When CuIn (P4/mmm) is calculated with PBEsol, the calculated energy band gap is 0.00 eV. We ran r2SCAN on BaPd2Ga(11-20) (R-3m) (6.6 Å film) and found that its calculated energy band gap is 0.00 eV. When NiAg2Cu4(11-20) (R3m) (6.6 Å film) is calculated with HSE06, the calculated energy band gap is 0.00 eV. When CuAl2-type CuIn2 is calculated with r2SCAN, the calculated energy band gap is 0.00 eV.